Calculated properties

compound & symmetry & system & theory & remark & reciprocal of the direction-averaged inverse hole effective mass [mₑ] \\
\hline
monoclinic Ge$_2$Sc$_2$S$_2$Te$_3$ & Cm & under 3 GPa & WC & - & 0.368 \\
monoclinic Mg$_4$HfSnO$_8$ & P2/m & - & DFT (PBE) & - & 2.113 \\
monoclinic Pb$_6$OS$_5$ & C2/m & - & DFT (PBE) & - & 0.154 \\
hexagonal ZrSiC$_2$ & P6$_3$mc & - & DFT (r2SCAN) & - & 0.739 \\
hexagonal SiAs$_2$O$_7$ & P6$_3$/m & - & DFT (PBEsol) & - & 2.872 \\
monoclinic Au$_2$BiSbS$_4$ & Cc & - & DFT (PBE) & - & 0.668 \\
cubic F$_6$InRb$_2$Sc & Fm$\bar{3}$m, #225 & - & DFT (PBEsol) & - & 1.093 \\
ScGaAl2N4 & P-42m & +2.25% shear strain between [001] and [100] & DFT (LDA) & doubtful & 2.251 \\
monoclinic Rb$_2$K$_3$Cl$_5$ & C2/m & ε$_{biax}$ = -1% in the (001) plane & DFT (PBEsol) & doubtful & 1.312 \\
tetragonal Hf$_2$ZrSiO$_8$ & I$\bar{4}$m2 & in the Hf$_2$TiSiO$_8$ lattice & RPBE & - & 3.012 \\
tin(II) iodide & - & two-dimensional structure, in the GeI$_2$ lattice & MS2 & - & 0.807 \\
LaCo3B4O12 & R32 & +3% biaxial strain in the (0001) plane, other dimensions held & LAK & - & 2.577 \\
monoclinic GeSiN$_2$O & Cc & ε$_{biax}$ = +1% in the (100) plane & DFT (PBE) & doubtful & 5.657 \\
Ba2Hf2O5S & Pmmm & - & DFT (PBE) & doubtful & 0.979 \\
Hf3Ge2SiN8 & Pm & - & AM05 & doubtful & 1.604 \\
hexagonal boron nitride & - & under uniaxial strain of -2% in the [11$\bar{2}$0] direction & rev-vdW-DF2 & doubtful & 0.938 \\
monoclinic In$_2$GeSiO$_7$ & Cm & - & DFT (r2SCAN) & doubtful & 2.215 \\
rhombohedral CsCuF$_2$ & R$\bar{3}$m & - & revPBE & doubtful & 5.774 \\
NbOBrI & - & two-dimensional structure, biaxial in-plane strain ε = +0.75% & DFT (PBEsol) & doubtful & 2.728 \\
orthorhombic Al$_6$PAs$_3$Sb$_2$ & Pmm2 & - & DFT (LDA) & doubtful & 0.262 \\
monoclinic LuTaCl$_8$ & P2 & - & DFT (PBEsol) & doubtful & 2.207 \\
orthorhombic Cs$_2$Sn$_2$Cl$_3$Br$_3$ & Pmm2 & - & DFT (PBEsol) & - & 0.046 \\
hexagonal InTaC$_2$ & P6$_3$mc & - & DFT (PBE) & - & 1.035 \\
trigonal Al$_2$InGa$_3$As$_6$ & P31m & - & DFT (r2SCAN) & - & 0.179 \\